First-principles data

Task: estimate the r²SCAN result for Re₅Os₄B in P6₃/mmc.
Answer: mass density 20.85 g/cm3, energy relative to competing phases 94 meV/atom, atomization energy per atom 7.59 eV per atom and Fermi-level density of states 0.61 per eV per atom